First-principles data

| Compound | System | Theory | Remark | Overall energy barrier (largest increase from any state to a subsequent one, including desorption) [eV] |
|---|---|---|---|---|
| SiO$_2$(101) surface in the α-cristobalite phase with a silanol number of 4.9 OH/nm² (single silanols) | etch step (*O)3SiH + HF(g) + H2O(g) → (*O)2SiHF + *OH + H2O(g) (HF breaking the Si-O back bond, with H2O as the proton's relay), simulation cell of 1.63 nm² | rev-vdW-DF2//r²SCAN+rVV10 | r2SCAN+rVV10 missed its lab check on barriers; a better way to the gas may need less | 1.41 |